DFT results

| formula | space group | theory | calculated band-gap energy [eV] |
|---|---|---|---|
| Cs₂H₆MnNa | P3̄m1 | MS0 | 1.20 |